Calculated properties

ordered NaBr₀.₇₅Cl₀.₂₅ (Pm3̄m), -1% biaxial strain in the (001) plane
functional: optB88-vdW
harmonic mean of the directional hole effective masses: 1.048 m₀
strain energy per atom: 1.029 meV per atom
⟨σ∥⟩ (tension positive): -0.586 GPa